Simulation summary

Compound & Symmetry & Theory & Remark & Enthalpy of mixing ΔH_mix from the P2/m end members VSn2TaSe8 and VSn2TaTe8 [meV per atom] \\
\hline
VSn2TaTe5Se3 & Pm & PET-OMat-S (machine-learned potential) & doubtful: it includes the strain energy of another functional's geometry & 7.201 \\